| crystal | case | functional | remark | isotropic ¹¹⁵In hyperfine coupling (mean over 13 sites where that is In) [MHz] | isotropic ¹¹⁵In hyperfine coupling (lowest of 13 sites where that is In) [MHz] | isotropic ¹¹⁵In hyperfine coupling (highest of 13 sites where that is In) [MHz] | scatter (1σ) of the isotropic ¹¹⁵In hyperfine coupling (over 13 sites where that is In) [MHz] | isotropic ¹¹⁵In hyperfine coupling (mean over the 9 sites where it's bonded to 4 O) [MHz] | isotropic ¹¹⁵In hyperfine coupling (mean over the 3 sites where it's bonded to 5 O) [MHz] |
|---|---|---|---|---|---|---|---|---|---|
| InGaZnO4 quenched into the amorphous state at 270 K ps⁻¹ | metal with the most spin at an O vacancy (charge +1) | LAK on r2SCAN geometries | not checked against measurements; a learned potential made the glass; the isotropic part lacks core polarization; such forms are almost never the stable ones; most sites may ionize in a larger cell; some sites aren't minima in HSE06 | 2942 | 1373 | 5251 | 1325 | 2958 | 3173 |